Calculated properties

crystal	case	method	remark	result
out-diffusion of hydrogen at the stepped (211) surface of iridium	1.4 H/nm², most stable site at depth 2.15–4.3 Å → most stable subsurface site at depth ≤ 2.15 Å, no tunneling correction	rev-vdW-DF2 + harmonic transition-state theory	-	log10 of the rate constant in s⁻¹ (200 °C) 7.3; log10 of the rate constant in s⁻¹ (300 °C) 8.2; log10 of the rate constant in s⁻¹ (400 °C) 8.8
outward hopping of atomic N at the Mo(110) facet	N adlayer at 5.3 at./nm² (3 at./cell), only the most weakly held atom starting below the surface, from its energetically preferred site within a depth of 2.15 Å to its preferred surface site	rev-vdW-DF2 + harmonic transition-state theory	not checked against measurements	log10 of the rate constant in s⁻¹ (200 °C) 4.9; log10 of the rate constant in s⁻¹ (300 °C) 6.3; log10 of the rate constant in s⁻¹ (400 °C) 7.4
N diffusion into the Si-terminated C54-TiSi2(111) surface	axes a < b < c, the most weakly bound atom of an adsorbed layer of 4.4 N atoms/nm² (3 per cell), with the others left on the surface, from its most stable site on the surface to that up to 2.15 Å deep	BEEF-vdW + harmonic transition-state theory on rescaled rev-vdW-DF2 geometries and vibrations	not checked against measurements; the clean surface is partly reconstructed	log10 of the rate constant in s⁻¹ (200 °C) -3.4; log10 of the rate constant in s⁻¹ (300 °C) -0.6; log10 of the rate constant in s⁻¹ (400 °C) 1.4
H diffusion into the Ru(0001) surface	the most weakly bound atom of an adsorbed layer of 10.5 H atoms/nm² (6 per cell), with the others left on the surface, from its most stable site on the surface to that up to 2.15 Å deep, no tunneling	r2SCAN+rVV10 + harmonic transition-state theory on rescaled rev-vdW-DF2 geometries and vibrations	not checked against measurements; metastable, as a structure with another adatom moved lies lower; rough, as the saddle is mainly a motion of other atoms; the saddle leads to a state with another adatom moved	log10 of the rate constant in s⁻¹ (200 °C) 3.0; log10 of the rate constant in s⁻¹ (300 °C) 4.8; log10 of the rate constant in s⁻¹ (400 °C) 6.1
organosilica glass (SiCOH) with equimolar CH3 and Si (model composition Si22C22O33H66)	reaction Si-CH3 + H2O → Si-OH + CH4 of one molecule with one Si-CH3 bond, single typical site: bond length 1.84 Å, Si under attack with 3 O and 1 C neighbors, departing C with 3 H and 1 Si neighbors and angles to the bond of 109°, 112° and 112°	transition-state theory on r2SCAN+rVV10	not checked against measurements; the glass is a bond-switching model; may be several orders of magnitude too high; no tunnelling or back reaction	log10 of the rate constant in s⁻¹ (once the molecule is beside the bond, 25 °C) -20.1; log10 of the rate per bond in s⁻¹ (in equilibrium with the gas at 1 bar, 25 °C) -23.9